DFT results

tetragonal titanium disulfide (TiS$_2$) (I4$_1$/amd, #141), In$_\text{Ti}$, 1 in 8 by optB88-vdW → energy of substitution 3.8 eV
monoclinic Hg2 Mg1 S1 Te3 Zn1 (Pm, #6) by r²SCAN (remark: doubtful: it includes the strain energy of another functional's geometry) → formation energy from the elements -0.5 eV/atom